Computed values

- Hf$_2$ZrTiO$_8$ (space group Cmm2), +2.4% (001) biaxial strain: LMBJ calculated minimum direct band gap 3.695 eV